Simulation summary

rev-vdW-DF2 run on GeSb2S4, nanosheet (remark: doubtful) finished: ionization energy = 6.19 eV